amorphous oxide of Ga and Zn in the atomic ratio 5:1, H atom (neighbours Ga at 1.62 Å (which has 3 O), Ga at 1.69 Å (4 O); nearest O at 2.39 and 2.54 Å) at an O vacancy holding one H (charge +1; as H on metal; the missing O was bonded to 3 Ga; nearest metals Ga at 1.6 Å, Ga at 1.9 Å, Ga at 2.3 Å, Ga at 3.2 Å and Ga at 3.6 Å); DFT (r2SCAN) (remark: such values missed their lab check, which had only other elements; a learned potential made the glass; includes a lasting rearrangement of the glass); ²H quadrupolar coupling constant (C_Q) 0.085 MHz; η (EFG) 0.46
beta-gallia, substitutional Be impurity at the Ga site adjacent to a substitutional Cl impurity at the O site, charge +1, spin 1/2, on the Ga site with 4 O at a mean 1.84 Å and the O site with 3 Ga at a mean 1.91 Å, about C1 symmetry, nucleus: Ga with 4 O at 1.81 to 1.89 Å, 3.16 Å from the atom with the most spin; hybrid DFT (HSE06) (remark: the isotropic part lacks core polarization); ⁶⁹Ga A-tensor eigenvalue of least magnitude -32.9 MHz; gallium-69 hyperfine parameter along the principal axis of second-strongest coupling -34.3 MHz; largest-magnitude principal value of the ⁶⁹Ga hyperfine tensor -35.0 MHz
WC (41-53) twin boundary; PBEsol + Landauer transport (remark: the same calculation in r2SCAN missed its lab check on pure metals' clean boundaries); RA 5.27 fΩ m²; ⟨R⟩, average electron reflection probability 61.8 %; Landauer conductance divided by cross-sectional area 0.1173 ×10¹⁵ S/m²
hydroxylated monoclinic HfO2(-111), with 2.3 terminal OH and 2.3 bridging OH per nm², gain peak (mostly the C-H stretch of CH3 bonded to Al and Hf; the higher in wavenumber of 2 such) in the infrared difference spectrum (after less before, reacting groups only, field normal to the surface, 20 cm-1 line width) of the step O-H* + AlMe3 → O-AlMe2* + CH4, 1.3 nm² cell; r²SCAN+rVV10 (remark: such values missed their lab check in r2SCAN+rVV10; the product may have lower forms); harmonic normal-mode frequency 3003 cm^-1
4H-SiC [P63mc], P on C's site next to interstitial C, on the hexagonal site of C, net spin 1 μB at charge 0 and 0 μB at charge -1; DFT (r2SCAN) (remark: from an extrapolated curve; such barriers missed their lab check, and real ones can be far lower); classical barrier for hole capture at charge state -1 (configuration-coordinate diagram) 1.84 eV
the reaction Ti(C6H6)2(g) + 2 SiCl4(g) + 7 H2(g) → TiSi2(s) + C6H6(g) + 3 C2H4(g) + 8 HCl(g); RPBE//rev-vdW-DF2 (remark: this method missed its lab check, putting depositions too far uphill); ΔE_elec of reaction 3.76 eV; Gibbs reaction energy at 200 °C, all gases at 1 bar each 2.07 eV; Gibbs reaction energy at 300 °C, all gases at 1 bar each 1.62 eV; Gibbs reaction energy at 400 °C, all gases at 1 bar each 1.19 eV
a-InGaZnO (In:Ga:Zn = 2:3:1), In atom (bonded to 5 O and 1 H; to 6 O without the defect; 2.31 Å from the defect) at an O vacancy holding one H (charge +1; as H on metal; the missing O was bonded to 2 In and 2 Ga; nearest metals Ga at 1.9 Å, Ga at 2.4 Å, In at 2.4 Å, In at 2.8 Å and In at 3.4 Å); LAK on r²SCAN geometries (remark: such values missed their lab check, which had only other elements; a learned potential made the glass); ¹¹⁵In quadrupole coupling C_Q (eQV_zz/h) 154 MHz
elemental silicon-I, Bi-vacancy complex, charge 0, spin 1/2, about Cs symmetry, nucleus: Si with 3 Si at 2.34 to 2.35 Å and 1 Bi at 2.71 Å, 4.52 Å from the atom with the most spin, mean of 2 alike; hybrid DFT (HSE06) (remark: the ground state is unsure; may be spin-contaminated; the isotropic part lacks core polarization); ²⁹Si isotropic hyperfine coupling constant -45.0 MHz; anisotropic ²⁹Si hyperfine constant b (A∥ = a + 2b) -11.1 MHz
hydroxylated wurtzite ZnO(0001) (5.6 bridging OH/nm²), surface Zn atom (bonded to 3 O, and to O of the adsorbate; 1.4 Å below the adsorbate-free surface's top heavy atom) beside intact adsorbed iPrOH, surface concentration Γ = 0.92 nm⁻²; r²SCAN on r²SCAN+rVV10 geometries (remark: the slab has an unscreened polarization field; at best metastable, as a reacted form is lower; a bond of the surface opens); ground-state Bader charge of Zn 1.28 e; Bader charge of Zn with the core hole (hole charge included) 1.88 e
zinc-blende gallium(III) phosphide, substitutional N impurity at the P site adjacent to a substitutional O impurity at the P site, charge 0, spin 1/2, about Cs symmetry, nucleus: N with 4 Ga at 2.02 to 2.05 Å, part of the defect, 2.05 Å from the atom with the most spin; DD-PBE0 on HSE06 geometries; ¹⁴N Fermi contact hyperfine constant 36.5 MHz; nitrogen-14 anisotropic hyperfine parameter (A∥ − a)/2 3.07 MHz; quadrupolar coupling constant CQ for nitrogen-14 -0.34 MHz; Voronoi spin population of the atom 0.077 electrons
Ge(111), with one H on each top Ge atom, after adsorbing 4.8 H per nm², 1.25 nm² cell; r²SCAN+rVV10 (remark: a rebuilt layer, which a real surface needn't reach; from a provisional projection); average ICOHP of the intact Ge–Ge back bonds before surface modification, for a lifted surface Ge that binds 3 added H -5.29 eV; ICOHP_avg of the unbroken back bonds to Ge following modification (raised surface Ge bearing 3 added H) -5.33 eV
tetragonal strontium titanium oxide [I4/mcm, No. 140], substitutional Au impurity at the Ti site, charge -2, spin 1/2, about C1 symmetry, nucleus: Ti with 6 O at 1.84 to 2.07 Å, 3.87 Å from the atom with the most spin; hybrid DFT (HSE06) (remark: hardly checked against measurements for such a metal; this charge is never the stable one; some of the distortion may be the host's own); A_iso(⁴⁷Ti) -5.90 MHz; ⁴⁷Ti anisotropic hyperfine coupling b (A∥ = a + 2b) -1.22 MHz